First-principles data

Crystal, Case, Functional, Remark, Oxygen 1s binding energy minus its average over the interior of the amorphous Al2O3 lacking the defect [eV]
Al2O3-on-GaN heterostructure with (0001) substrate orientation, O atom (bonded to 3 Al at 1.70 to 1.88 Å; 5.0 Å from the defect's centre; 5.1 Å into the amorphous Al2O3 from the interface at the Ga face (0001) of GaN) at an O vacancy (charge 0; 3.6 Å into the amorphous Al2O3 from the interface at the Ga face (0001) of GaN) in a stack, r2SCAN ΔSCF on HSE06 geometries, atoms' shifts narrowly missed their lab check; one small model of the interface; the glass has partly ordered, -0.79